ZnMnTi₂O₆ (No. 146) / spin-polarised G0W0@HSE06 / margin from the conduction edge up to the lowest empty d level by G0W0 from HSE06 0.00 eV
Ni2GeO4 (Fd-3m), start: HSE06 / spin-polarised G0W0@HSE06 / margin from the conduction edge up to the lowest empty d level by G0W0 from HSE06 0.90 eV
Mn₂AlCr₃S₈ (No. 166) / spin-polarised G0W0@HSE06 / margin from the conduction edge up to the lowest empty d level by G0W0 from HSE06 0.00 eV
Rb2NiO2 (I4/mmm) / spin-polarised G0W0@HSE06 / margin from the conduction edge up to the lowest empty d level by G0W0 from HSE06 0.00 eV
ScVO₃ (No. 148), start: HSE06 / spin-polarised G0W0@HSE06 / margin from the conduction edge up to the lowest empty d level by G0W0 from HSE06 0.00 eV
V₂SiO₄ (No. 227) / spin-polarised G0W0@HSE06 / margin from the conduction edge up to the lowest empty d level by G0W0 from HSE06 0.00 eV
NaV₂O₄ (No. 15) / spin-polarised G0W0@HSE06 / margin from the conduction edge up to the lowest empty d level by G0W0 from HSE06 0.00 eV
Bi2NiO6 (P42/mnm), start: HSE06 / spin-polarised G0W0@HSE06 / margin from the conduction edge up to the lowest empty d level by G0W0 from HSE06 4.81 eV
ZrV2O6 (Cm) / spin-polarised G0W0@HSE06 / margin from the conduction edge up to the lowest empty d level by G0W0 from HSE06 0.00 eV
Bi₂CuFeO₆ (No. 146) / spin-polarised G0W0@HSE06 / margin from the conduction edge up to the lowest empty d level by G0W0 from HSE06 0.00 eV
Cu₃SiO₄ (No. 121) / spin-polarised G0W0@HSE06 / margin from the conduction edge up to the lowest empty d level by G0W0 from HSE06 0.00 eV